Task: estimate the r2SCAN with semicore states result for an O atom (bonded to 2 Ga and 2 Zn at 1.84 to 2.29 Å) in amorphous form of InGaZnO4 (pristine, quenched model 6) (remark: such values missed their lab check; a learned potential made the glass).
Answer: quadrupole coupling C_Q of ¹⁷O -2.82 MHz